Computed values

r2SCAN predicts that LaB₂O₄F in Pbca has a mean net atomic charge of La from Bader analysis of 2.34 e, a mean net atomic charge of B from Bader analysis of 2.43 e, a mean net atomic charge of O from Bader analysis of -1.60 e and a mean net atomic charge of F from Bader analysis of -0.81 e.